First-principles data

compound	space group	system	functional	remark	result
W3Te	Pm-3n	-	HSE06	doubtful: it includes the strain energy of another functional's geometry	formation energy from the elements 0.87 eV atom⁻¹
In3As2S	P-3m1, No. 164	-	RPA@r2SCAN	doubtful: it includes the strain energy of another functional's geometry	formation energy from the elements -0.31 eV atom⁻¹
LiTiTe2	P-3m1	on the lattice of LiScTe2	GAM	-	magnetic moment 0.25 μB/atom
MnAg2AuS4	I-42m, No. 121	+0.5% biaxial strain in the (001) plane	HSE06	-	magnetic moment 0.25 μB/atom
In3Ga3Sb2As2P2	Cm, No. 8	-	PBEsol	-	formation energy from the elements -0.17 eV atom⁻¹
HgZn2CdSSe3	Cm, No. 8	-	PBEsol	-	formation energy from the elements -0.53 eV atom⁻¹
InB4PSbAs3	P1	-	PBEsol	-	εs 13.9
ZrHfGeS6	P3m1, No. 156	-	HSE06	doubtful: it includes the strain energy of another functional's geometry	formation energy from the elements -1.19 eV atom⁻¹